{"formula": "InGaZnO4 with an amorphous structure", "case": "O atom (bonded to 2 Ga and 1 Zn; 2.84 Å from the defect) at an O vacancy holding one H (charge +1; as H on metal; the missing O was bonded to 2 Ga and 1 Zn; nearest metals Ga at 1.9 Å, Zn at 2.4 Å, Ga at 2.9 Å, Ga at 3.0 Å and In at 3.5 Å)", "xc": "LAK on r2SCAN geometries", "remark": "such values missed their lab check; a learned potential made the glass", "nuclear quadrupole coupling constant C_Q of ¹⁷O [MHz]": 5.23}